{"formula": "Cu2ZnSnSe4(100)/RuP2(101) heterointerface", "xc": "r²SCAN+rVV10 with HSE06 band edges", "band offset VBM(Cu2ZnSnSe4) − VBM(RuP2) [eV]": -0.108, "band offset CBM(Cu2ZnSnSe4) − CBM(RuP2) [eV]": -0.390}